Relaxed structures from a DFT study of a Ga dangling bond (backed by three N) near the interface of SiO2 on the polar faces of Al0.25Ga0.75N

They can include metastable forms and reference structures, such as a clean host or a free molecule. Learned potentials proposed many of the starting structures, and made any amorphous part.

A reaction's end (Al20Ga59H8N75O74Si33), relaxed in r2SCAN:
269
Lattice="11.4786 0 0 -0.4415 11.4701 0 0.8757 -0.6175 24.9292" pbc="T T T"
N 2.269 8.836 0.429
N 8.468 7.176 0.484
N 4.593 11.055 0.569
N 9.372 4.153 0.665
N 6.215 4.891 0.729
N 3.267 5.714 0.699
N 0.13 6.443 0.681
N 5.397 7.926 0.665
N 7.194 1.899 0.85
N 1.004 3.39 0.828
N 10.725 9.56 0.824
N 7.755 10.317 0.819
N 1.844 0.409 0.85
N 10.344 1.131 0.913
N 4.102 2.696 0.943
Ga 8.003 5.403 1.241
Ga 1.891 7.027 1.246
Ga 10.265 7.71 1.217
Ga 4.066 9.292 1.198
Ga 6.763 0.08 1.329
Ga 3.712 0.845 1.289
Ga 11.124 4.696 1.317
Ga 7.19 8.511 1.293
Al 1.02 10.062 1.267
Al 0.563 1.654 1.443
Ga 8.981 2.389 1.387
Ga 2.754 3.974 1.409
Al 4.991 6.17 1.358
Al 9.455 10.851 1.415
Ga 5.881 3.166 1.484
N 8.001 5.448 3.225
N 1.94 7.013 3.232
N 10.242 7.721 3.193
N 7.125 8.484 3.239
N 4.074 9.224 3.198
N 1.067 9.983 3.182
N 6.74 0.088 3.279
N 3.692 0.854 3.266
N 0.595 1.646 3.306
N 8.939 2.406 3.329
N 2.774 3.999 3.341
N 11.136 4.69 3.262
N 4.974 6.218 3.257
N 9.411 10.794 3.288
N 5.876 3.207 3.395
Al 5.389 7.987 3.848
Ga 10.748 9.501 3.844
Ga 1.916 0.327 3.861
Ga 10.289 1.126 3.905
Ga 7.175 1.874 3.948
Ga 4.087 2.655 3.926
Ga 0.998 3.44 3.929
Ga 9.36 4.211 3.906
Al 6.284 4.976 3.904
Al 3.23 5.749 3.888
Ga 0.132 6.481 3.851
Ga 8.481 7.222 3.872
Al 2.349 8.76 3.859
Ga 7.626 10.274 3.892
Ga 4.539 11.019 3.896
N 1.9 0.34 5.81
N 10.279 1.118 5.838
N 6.285 4.974 5.799
N 3.197 5.759 5.788
N 0.151 6.452 5.821
N 8.484 7.245 5.823
N 5.375 8.028 5.758
N 2.368 8.741 5.782
N 10.736 9.512 5.793
N 7.582 10.311 5.846
N 7.153 1.841 5.883
N 4.076 2.654 5.866
N 0.96 3.452 5.859
N 9.407 4.218 5.852
N 4.56 11.008 5.864
Ga 0.575 1.631 6.44
Ga 8.942 2.403 6.435
Ga 2.747 3.968 6.444
Al 11.147 4.704 6.437
Al 1.891 6.986 6.398
Ga 10.266 7.735 6.431
Al 4.1 9.253 6.434
Ga 1.022 10.024 6.434
Ga 9.388 10.786 6.413
Al 6.726 0.089 6.459
Ga 3.666 0.846 6.455
Ga 5.859 3.189 6.473
Ga 8.039 5.463 6.494
Ga 4.97 6.249 6.492
Ga 7.136 8.507 6.471
N 11.145 4.678 8.322
N 1.892 6.968 8.287
N 4.133 9.227 8.349
N 9.385 10.779 8.347
N 6.717 0.111 8.354
N 3.634 0.891 8.415
N 0.602 1.59 8.383
N 8.935 2.392 8.355
N 5.824 3.226 8.43
N 2.777 3.931 8.381
N 7.989 5.438 8.446
N 10.233 7.754 8.373
N 7.094 8.483 8.433
N 1.023 10.082 8.408
N 5.018 6.248 8.482
Ga 10.265 1.109 8.944
Al 4.077 2.686 8.932
Ga 0.105 6.476 8.945
Ga 2.346 8.734 8.934
Al 1.906 0.376 8.974
Ga 7.168 1.909 9.007
Ga 0.997 3.405 9.007
Ga 9.377 4.173 8.997
Ga 3.218 5.712 9.047
Ga 10.702 9.526 9
Ga 7.61 10.284 8.975
Ga 4.524 11.033 8.999
Al 6.274 4.952 9.119
Ga 8.467 7.232 9.072
Al 5.385 8.008 9.133
N 4.048 2.714 10.783
N 0.124 6.496 10.85
N 1.919 0.389 10.924
N 10.262 1.125 10.851
N 9.39 4.109 10.917
N 2.321 8.705 10.878
N 7.639 10.294 10.891
N 7.225 1.913 10.956
N 0.96 3.327 10.958
N 3.164 5.743 11.002
N 8.474 7.226 11.01
N 10.723 9.562 10.994
N 4.495 11.019 10.99
N 6.272 4.925 11.084
N 5.317 8.079 11.115
Ga 1.051 10.043 11.326
Ga 3.728 0.963 11.388
Al 1.827 6.974 11.446
Ga 6.746 0.118 11.511
Al 0.511 1.563 11.513
Al 8.985 2.37 11.539
Ga 11.154 4.69 11.458
Ga 9.373 10.84 11.5
Ga 5.793 3.079 11.586
Ga 2.722 3.915 11.637
Ga 8.109 5.405 11.65
Ga 10.265 7.726 11.69
Ga 7.18 8.538 11.662
Al 3.932 9.328 11.693
Ga 4.935 6.223 11.772
O 11.728 1.014 13.144
O 5.165 2.058 13.07
O 9.301 2.152 13.235
H 2.749 3.795 13.162
O 1.513 6.909 13.216
H 10.363 7.854 13.209
O 3.019 9.602 13.233
O 6.924 -0.105 13.278
O 11.31 5.123 13.257
O 8.627 5.224 13.384
H 0.813 6.154 13.413
O 7.551 8.909 13.427
O 5.005 6.144 13.621
O 9.112 11.054 13.644
Si 10.312 1.103 13.918
H 2.129 7.084 13.97
Si 7.542 10.409 13.998
Si 9.996 5.202 14.209
Si 5.281 2.268 14.678
Si 3.184 9.252 14.82
O 6.427 3.429 14.888
O 3.311 7.636 14.95
Si 4.27 6.311 15.04
O 3.786 2.644 15.195
O 10.167 3.968 15.228
O 3.123 5.167 15.25
O 10.097 6.524 15.176
O 4.581 9.917 15.192
O 10.658 1.445 15.463
O 5.702 0.993 15.565
O 7.102 10.53 15.557
O 1.203 3.243 15.663
Si 2.756 3.7 15.841
O 1.948 9.598 15.831
Si 11.119 2.93 15.995
O 7.847 5.522 16
Si 5.566 10.932 15.953
Si 7.204 4.01 16.187
O 5.223 6.477 16.367
Si 9.012 6.651 16.357
O 8.696 8.246 16.592
O 10.95 9.694 16.696
O 8.223 2.925 16.822
Si 1.019 9.435 17.171
O 6.045 4.195 17.312
O 3.021 3.775 17.414
Si 9.512 9.394 17.424
O 5.216 10.667 17.491
O 10.728 3.036 17.573
Si 5.707 5.716 17.75
O 9.582 6.175 17.797
O 8.602 10.706 17.757
O 1.117 7.971 17.919
Si 9.194 2.927 18.135
O 1.502 10.574 18.241
O 7.029 6.253 18.57
Si 3.189 4.631 18.755
O 4.455 5.651 18.754
O 1.897 5.582 18.942
O 9.957 8.901 18.909
Si 5.515 -0.384 19.037
O 9.07 1.565 18.974
Si 8.549 5.76 18.981
Si 8.562 0.045 19.108
O 8.716 4.147 19.108
O 4.553 0.923 19.164
Si 1.45 7.099 19.276
O 7.001 0.07 19.432
Si 1.758 -0.334 19.763
O 3.444 3.474 19.837
O 4.553 9.757 19.835
O 2.14 1.225 19.947
O 2.672 7.867 20.002
Si 3.624 1.892 20.097
Si 10.062 9.826 20.248
O 11.273 10.882 20.202
O 9.008 6.489 20.339
O 11.672 6.868 20.299
O 8.757 10.749 20.388
Si 3.342 9.147 20.732
O 2.241 10.33 20.812
Si 10.295 7.113 21.105
O 10.199 8.704 21.38
O 4.338 1.925 21.538
O 5.757 -0.256 22.09
O 3.66 8.678 22.261
Si 5.237 1.162 22.614
O 10.164 6.451 22.614
O 6.161 8.627 23.132
O 5.335 4.17 23.22
O 1.551 7.307 23.21
O 11.484 4.241 23.27
O 2.738 4.705 23.317
O 6.443 1.926 23.387
O 10.165 1.906 23.363
O 8.768 4.103 23.354
O 7.404 6.251 23.379
O 8.18 -0.567 23.549
O 1.528 0.88 23.474
O 4.68 6.597 23.513
O 8.74 8.326 23.532
Si 2.68 8.384 23.54
Ga 5.997 10.359 23.516
O 1.973 9.863 23.649
O 10.318 10.354 23.604
O 4.109 0.651 23.742
Ga 7.009 3.716 23.716
Ga 1.169 5.568 23.657
Si 8.96 6.742 23.672
Si 10.191 3.452 23.776
Si 4.189 5.069 23.826
Si 6.147 7.227 23.816
Ga 11.261 0.595 23.862
Si 2.69 -0.057 24.02
Si 8.845 9.854 23.977
H 1.908 2.76 24.732
H 11.547 9.036 24.732
H 8.028 1.256 24.753
H 5.072 2.127 24.86

A reaction's end (Al20Ga59H8N75O74Si33), relaxed in r2SCAN:
269
Lattice="11.4786 0 0 -0.4415 11.4701 0 0.8757 -0.6175 24.9292" pbc="T T T"
N 2.263 8.84 0.433
N 8.462 7.18 0.482
N 4.587 11.056 0.57
N 9.367 4.157 0.666
N 6.208 4.895 0.733
N 3.26 5.718 0.704
N 0.124 6.447 0.683
N 5.391 7.929 0.668
N 0.998 3.395 0.832
N 10.719 9.563 0.825
N 7.747 10.319 0.816
N 1.835 0.409 0.855
N 10.337 1.135 0.912
N 7.187 1.903 0.851
N 4.094 2.702 0.949
Ga 7.996 5.407 1.238
Ga 1.884 7.031 1.248
Ga 10.258 7.713 1.216
Ga 4.059 9.295 1.2
Ga 6.756 0.082 1.328
Ga 3.704 0.849 1.285
Ga 11.117 4.7 1.319
Ga 7.183 8.514 1.29
Al 1.013 10.064 1.271
Al 0.555 1.658 1.442
Ga 8.974 2.393 1.385
Ga 2.746 3.98 1.416
Al 4.984 6.174 1.361
Al 9.448 10.855 1.411
Ga 5.874 3.17 1.485
N 7.992 5.452 3.224
N 1.933 7.018 3.235
N 10.235 7.725 3.194
N 7.115 8.489 3.237
N 4.064 9.229 3.201
N 1.06 9.988 3.185
N 6.73 0.093 3.279
N 3.683 0.859 3.264
N 0.586 1.652 3.305
N 8.931 2.412 3.327
N 2.765 4.006 3.349
N 11.129 4.696 3.265
N 4.964 6.223 3.262
N 9.402 10.801 3.285
N 5.866 3.212 3.397
Al 5.379 7.993 3.849
Ga 10.739 9.508 3.841
Ga 1.907 0.334 3.859
Ga 10.281 1.132 3.902
Ga 7.167 1.879 3.945
Ga 4.078 2.658 3.927
Ga 0.989 3.444 3.93
Ga 9.35 4.216 3.903
Al 6.276 4.981 3.904
Al 3.22 5.756 3.895
Ga 0.126 6.487 3.854
Ga 8.471 7.226 3.866
Al 2.34 8.764 3.863
Ga 7.617 10.279 3.887
Ga 4.528 11.024 3.896
N 1.888 0.347 5.806
N 10.269 1.128 5.835
N 6.275 4.98 5.799
N 3.185 5.768 5.8
N 0.147 6.46 5.829
N 8.471 7.25 5.816
N 5.362 8.034 5.762
N 2.357 8.746 5.789
N 10.725 9.521 5.789
N 7.569 10.317 5.841
N 7.142 1.849 5.88
N 4.065 2.657 5.869
N 0.951 3.456 5.862
N 9.397 4.226 5.85
N 4.545 11.013 5.866
Ga 0.566 1.634 6.444
Ga 8.931 2.41 6.432
Ga 2.738 3.971 6.442
Al 11.137 4.709 6.432
Al 1.884 6.999 6.415
Ga 10.252 7.743 6.417
Al 4.087 9.26 6.44
Ga 1.011 10.034 6.431
Ga 9.375 10.796 6.405
Al 6.712 0.097 6.451
Ga 3.649 0.85 6.462
Ga 5.848 3.195 6.472
Ga 8.03 5.47 6.492
Ga 4.963 6.254 6.492
Ga 7.127 8.513 6.464
N 6.701 0.121 8.342
N 11.135 4.686 8.316
N 1.887 6.988 8.324
N 9.367 10.795 8.336
N 3.611 0.895 8.423
N 0.591 1.596 8.39
N 8.922 2.403 8.353
N 5.81 3.234 8.429
N 2.767 3.936 8.382
N 7.98 5.447 8.444
N 10.216 7.762 8.356
N 7.083 8.487 8.426
N 4.116 9.233 8.36
N 1.007 10.096 8.397
N 5.012 6.249 8.488
Ga 10.252 1.121 8.938
Al 4.066 2.686 8.936
Ga 0.074 6.483 8.917
Al 1.885 0.374 9.008
Ga 7.153 1.915 9
Ga 0.985 3.414 9.006
Ga 9.367 4.183 8.996
Ga 3.224 5.703 9.035
Ga 2.323 8.783 8.958
Ga 10.689 9.537 8.984
Ga 7.59 10.293 8.955
Ga 4.511 11.045 8.999
Al 6.272 4.953 9.125
Ga 8.459 7.241 9.069
Al 5.378 8.012 9.132
N 4.035 2.718 10.785
N 11.586 6.517 10.838
N 10.246 1.144 10.855
N 7.207 1.919 10.946
N 9.39 4.123 10.91
N 2.287 8.739 10.933
N 10.679 9.567 10.931
N 7.606 10.305 10.87
N 1.885 0.391 10.956
N 0.951 3.346 10.95
N 3.155 5.742 11.03
N 8.479 7.236 11.013
N 4.483 11.027 10.976
N 6.275 4.928 11.089
N 5.322 8.074 11.104
Al 1.824 6.98 11.218
Ga 3.707 0.961 11.394
Ga 9.342 10.844 11.433
Ga 6.723 0.128 11.509
Al 0.493 1.596 11.5
Al 8.957 2.393 11.519
Ga 11.154 4.705 11.491
Ga 0.979 10.049 11.504
Ga 5.778 3.082 11.592
Ga 2.706 3.9 11.66
Ga 8.118 5.414 11.667
Ga 10.257 7.76 11.668
Ga 7.179 8.549 11.653
Al 3.958 9.329 11.702
Ga 4.947 6.228 11.79
O 5.161 2.038 13.063
O 11.676 1.13 13.18
O 9.217 2.2 13.229
H 2.756 3.749 13.177
O 11.401 5.183 13.224
H 10.509 7.917 13.184
O 6.92 -0.133 13.269
O 3.231 9.592 13.275
O 8.716 5.292 13.374
O 7.622 8.918 13.404
O 0.615 10.23 13.416
H 0.76 -0.275 13.528
O 5.02 6.093 13.615
O 9.116 11.097 13.648
H 11.419 9.644 13.796
Si 10.219 1.179 13.933
Si 7.556 10.409 13.993
Si 10.111 5.262 14.178
Si 5.293 2.223 14.679
Si 3.256 9.171 14.845
O 6.444 3.383 14.882
O 3.281 7.569 14.916
Si 4.234 6.273 15.015
O 3.802 2.577 15.218
O 10.239 4.015 15.203
O 3.141 5.088 15.23
O 10.138 6.568 15.175
O 4.653 9.78 15.326
O 5.705 0.923 15.531
O 10.594 1.479 15.473
O 7.146 10.525 15.555
O 1.229 3.161 15.674
Si 2.774 3.647 15.85
O 2.015 9.567 15.852
Si 11.131 2.951 15.998
O 7.867 5.521 15.971
Si 5.605 10.886 15.983
Si 7.224 4.008 16.163
O 5.212 6.445 16.337
Si 9.033 6.648 16.34
O 8.721 8.245 16.599
O 10.989 9.675 16.673
O 8.257 2.935 16.799
Si 1.063 9.412 17.17
O 6.07 4.187 17.293
O 3.026 3.748 17.425
Si 9.549 9.388 17.422
O 5.308 10.702 17.539
O 10.743 3.065 17.575
Si 5.714 5.708 17.718
O 9.592 6.161 17.782
O 8.637 10.699 17.767
O 1.138 7.956 17.933
Si 9.208 2.936 18.127
O 1.523 10.561 18.241
O 7.035 6.255 18.541
O 4.474 5.64 18.738
Si 3.21 4.62 18.753
O 10.013 8.906 18.905
O 9.094 1.568 18.956
O 1.921 5.571 18.959
Si 8.551 5.759 18.963
Si 5.569 -0.383 19.084
Si 8.601 0.045 19.118
O 8.713 4.146 19.104
O 4.6 0.919 19.209
Si 1.47 7.087 19.289
O 7.051 0.067 19.5
Si 1.795 -0.336 19.758
O 3.482 3.474 19.845
O 2.166 1.228 19.927
O 4.595 9.742 19.852
O 2.686 7.866 20.018
Si 3.646 1.894 20.109
O 11.32 10.874 20.223
O 9.015 6.494 20.32
O 11.687 6.85 20.307
Si 10.107 9.822 20.251
O 8.813 10.756 20.394
Si 3.37 9.145 20.739
O 2.289 10.345 20.81
Si 10.303 7.103 21.097
O 10.222 8.694 21.379
O 4.319 1.931 21.57
O 5.749 -0.251 22.097
O 3.667 8.681 22.275
Si 5.23 1.164 22.63
O 10.155 6.443 22.607
O 6.164 8.628 23.135
O 5.329 4.17 23.227
O 1.549 7.309 23.213
O 11.481 4.242 23.274
O 2.733 4.706 23.321
O 6.439 1.927 23.4
O 10.16 1.909 23.365
O 8.763 4.105 23.358
O 7.4 6.253 23.381
O 8.175 -0.565 23.547
O 1.526 0.885 23.478
O 4.676 6.598 23.516
O 8.743 8.328 23.526
Si 2.676 8.388 23.543
Ga 5.992 10.358 23.517
O 1.964 9.864 23.649
O 10.315 10.357 23.605
Ga 7.003 3.719 23.72
Ga 1.165 5.57 23.657
Si 8.957 6.744 23.667
O 4.109 0.645 23.762
Si 10.186 3.454 23.778
Si 4.184 5.071 23.829
Si 6.142 7.228 23.818
Ga 11.258 0.599 23.859
Si 2.684 -0.057 24.024
Si 8.841 9.856 23.972
H 1.904 2.767 24.735
H 11.543 9.038 24.733
H 8.018 1.261 24.755
H 5.062 2.14 24.866

A reaction's end (Al20Ga59H8N75O74Si33), relaxed in r2SCAN:
269
Lattice="11.4786 0 0 -0.4415 11.4701 0 0.8757 -0.6175 24.9292" pbc="T T T"
N 2.279 8.835 0.435
N 8.475 7.172 0.491
N 4.603 11.056 0.577
N 9.382 4.15 0.678
N 6.223 4.886 0.739
N 3.276 5.711 0.71
N 0.139 6.44 0.694
N 5.405 7.925 0.676
N 1.013 3.387 0.839
N 10.734 9.557 0.836
N 7.764 10.317 0.835
N 1.857 0.408 0.857
N 10.354 1.127 0.924
N 7.204 1.897 0.862
N 4.114 2.69 0.945
Ga 10.273 7.706 1.227
Ga 4.075 9.292 1.206
Ga 6.772 0.077 1.343
Ga 3.723 0.841 1.301
Ga 11.135 4.692 1.331
Ga 8.011 5.4 1.251
Ga 1.901 7.025 1.256
Ga 7.199 8.508 1.304
Al 1.031 10.059 1.273
Ga 8.992 2.385 1.401
Ga 2.766 3.968 1.416
Al 5.001 6.167 1.367
Al 9.465 10.848 1.429
Al 0.574 1.649 1.453
Ga 5.89 3.164 1.495
N 8.013 5.443 3.24
N 1.952 7.006 3.244
N 10.254 7.715 3.205
N 4.088 9.22 3.209
N 1.081 9.978 3.19
N 6.754 0.082 3.295
N 3.706 0.849 3.276
N 0.607 1.639 3.316
N 8.954 2.398 3.344
N 2.788 3.991 3.349
N 11.15 4.682 3.277
N 4.987 6.212 3.267
N 7.14 8.478 3.253
N 9.425 10.789 3.303
N 5.888 3.201 3.408
Ga 1.93 0.322 3.87
Ga 10.305 1.118 3.923
Ga 4.099 2.649 3.941
Ga 1.014 3.43 3.942
Ga 9.372 4.203 3.917
Al 6.296 4.971 3.919
Al 3.243 5.74 3.896
Ga 0.143 6.475 3.864
Ga 8.495 7.216 3.888
Al 5.402 7.98 3.859
Al 2.363 8.755 3.867
Ga 10.763 9.494 3.855
Ga 7.641 10.268 3.908
Ga 4.552 11.015 3.91
Ga 7.188 1.868 3.962
N 1.918 0.332 5.816
N 6.298 4.968 5.816
N 3.213 5.747 5.795
N 0.163 6.442 5.839
N 8.503 7.238 5.846
N 5.392 8.016 5.771
N 2.386 8.733 5.789
N 10.755 9.502 5.806
N 10.299 1.105 5.859
N 7.169 1.833 5.898
N 4.089 2.646 5.883
N 0.978 3.437 5.873
N 9.419 4.206 5.865
N 7.604 10.302 5.867
N 4.577 11.003 5.878
Ga 8.96 2.39 6.45
Al 11.162 4.686 6.444
Al 1.911 6.976 6.399
Al 4.118 9.246 6.443
Ga 1.042 10.018 6.442
Ga 9.413 10.772 6.438
Al 6.745 0.081 6.474
Ga 3.678 0.837 6.474
Ga 0.598 1.615 6.465
Ga 5.872 3.179 6.487
Ga 2.762 3.961 6.467
Ga 8.054 5.451 6.506
Ga 4.978 6.239 6.511
Ga 10.286 7.732 6.453
Ga 7.15 8.499 6.484
N 11.161 4.649 8.326
N 1.913 6.952 8.28
N 6.747 0.098 8.369
N 3.649 0.88 8.434
N 0.631 1.563 8.41
N 8.957 2.376 8.371
N 5.839 3.215 8.444
N 2.79 3.925 8.406
N 10.26 7.756 8.415
N 4.158 9.22 8.351
N 1.05 10.075 8.406
N 9.422 10.758 8.381
N 8.005 5.427 8.463
N 5.021 6.237 8.509
N 7.11 8.471 8.454
Ga 0.142 6.442 8.913
Ga 2.36 8.723 8.935
Al 1.932 0.344 9.033
Ga 10.291 1.096 8.965
Ga 7.186 1.901 9.02
Al 4.09 2.675 8.953
Ga 1.016 3.379 9.032
Ga 9.395 4.156 9.013
Ga 10.772 9.537 9.041
Ga 7.639 10.272 8.992
Ga 4.543 11.027 9.004
Al 6.282 4.941 9.133
Ga 3.215 5.709 9.096
Ga 8.476 7.22 9.066
Al 5.394 7.998 9.145
N 4.062 2.71 10.801
N 0.142 6.444 10.82
N 2.366 8.671 10.829
N 10.286 1.097 10.873
N 9.4 4.086 10.931
N 7.681 10.276 10.912
N 1.954 0.347 10.981
N 7.244 1.905 10.968
N 0.969 3.291 10.981
N 8.505 7.22 11.04
N 4.528 11.018 10.989
N 6.284 4.921 11.09
N 3.139 5.739 11.063
N 5.339 8.071 11.141
N 10.816 9.544 11.104
Ga 3.756 0.96 11.435
Ga 10.327 7.699 11.427
Ga 6.773 0.109 11.509
Al 0.54 1.517 11.55
Ga 11.171 4.65 11.492
Al 1.806 7.004 11.538
Ga 9.414 10.819 11.531
Al 9.005 2.347 11.555
Ga 5.805 3.071 11.598
Al 3.932 9.328 11.637
Ga 1.212 9.992 11.605
Ga 2.724 3.899 11.67
Ga 8.116 5.371 11.664
Ga 7.187 8.539 11.682
Ga 4.926 6.204 11.804
O 5.163 2.044 13.078
O 1.305 7.509 13.131
O 2.766 9.798 13.085
O 11.715 0.933 13.168
H 2.731 3.739 13.19
O 11.303 5.153 13.239
O 6.931 -0.115 13.273
O 9.318 2.129 13.251
O 8.63 5.274 13.395
H 10.507 8.046 13.409
H 9.749 8.149 13.36
O 7.606 8.9 13.446
O 5.022 6.035 13.63
H 0.945 6.796 13.675
O 9.088 11.038 13.754
Si 10.31 1.08 13.962
Si 7.506 10.398 14.042
Si 10.019 5.203 14.197
Si 5.278 2.348 14.677
Si 3.043 9.346 14.677
O 6.441 3.497 14.822
O 3.565 7.84 14.77
O 4.304 10.302 14.949
Si 4.237 6.393 14.994
O 3.795 2.794 15.161
O 10.153 3.978 15.226
O 3.017 5.322 15.244
O 10.103 6.535 15.167
O 10.681 1.465 15.488
O 5.74 1.13 15.63
O 6.913 10.464 15.554
O 1.193 3.298 15.656
Si 2.73 3.822 15.809
O 1.857 9.536 15.774
Si 5.4 11.01 15.882
Si 11.119 2.961 16.003
O 7.824 5.566 15.97
Si 7.186 4.057 16.147
Si 8.997 6.667 16.333
O 5.161 6.503 16.361
O 8.666 8.262 16.532
O 10.918 9.679 16.662
O 8.207 2.972 16.779
Si 0.98 9.409 17.144
O 6.02 4.223 17.266
O 3.011 3.845 17.38
Si 9.479 9.4 17.377
O 4.969 10.619 17.382
O 10.703 3.065 17.577
Si 5.662 5.735 17.725
O 8.598 10.738 17.661
O 9.547 6.204 17.784
O 1.077 7.955 17.908
Si 9.156 2.955 18.104
O 1.467 10.552 18.212
O 6.99 6.274 18.542
Si 3.163 4.643 18.753
O 4.437 5.651 18.767
Si 5.417 -0.411 18.935
O 8.992 1.582 18.919
O 9.885 8.904 18.869
Si 8.507 0.052 19.004
O 1.86 5.576 18.967
Si 8.505 5.779 18.959
O 4.502 0.92 19.121
O 8.675 4.167 19.084
O 6.932 0.017 19.232
Si 1.41 7.096 19.273
Si 1.709 -0.355 19.737
O 3.398 3.455 19.809
O 4.496 9.761 19.804
O 2.102 1.201 19.938
O 2.64 7.854 19.993
Si 3.585 1.876 20.075
Si 9.985 9.838 20.202
O 11.214 10.873 20.157
O 8.962 6.494 20.327
O 11.625 6.902 20.292
O 8.681 10.769 20.304
Si 3.301 9.141 20.715
O 2.177 10.303 20.797
Si 10.242 7.132 21.09
O 10.104 8.726 21.348
O 4.322 1.903 21.509
O 5.774 -0.255 22.078
O 3.646 8.678 22.241
Si 5.234 1.159 22.592
O 10.141 6.466 22.599
O 6.149 8.633 23.147
O 5.34 4.179 23.224
O 1.554 7.307 23.221
O 11.478 4.255 23.279
O 2.742 4.701 23.33
O 6.436 1.931 23.369
O 10.177 1.907 23.376
O 8.771 4.102 23.369
O 7.399 6.251 23.387
O 1.534 0.878 23.486
O 4.675 6.603 23.525
Si 2.688 8.382 23.538
Ga 6.004 10.37 23.517
O 8.19 -0.565 23.559
O 8.73 8.326 23.555
O 10.325 10.348 23.614
O 4.116 0.647 23.731
Ga 7.01 3.713 23.721
Ga 1.176 5.568 23.668
Si 8.956 6.741 23.679
O 1.982 9.86 23.658
Si 10.196 3.453 23.789
Si 4.193 5.071 23.836
Si 6.145 7.231 23.827
Ga 11.268 0.59 23.874
Si 2.7 -0.059 24.025
Si 8.852 9.854 23.991
H 1.916 2.756 24.743
H 11.554 9.032 24.744
H 8.042 1.252 24.766
H 5.086 2.117 24.862
